ferroelectric orthorhombic ZrO2 (space group Pca21) with 3.12% of the anion sites occupied by N and 3.12% by Cl, stress-free, Zr32O60N2Cl2 cell; DFT (r2SCAN) (remark: not checked against measurements); lattice constant a: 5.320 Å; lattice constant b: 5.108 Å; lattice constant c: 5.129 Å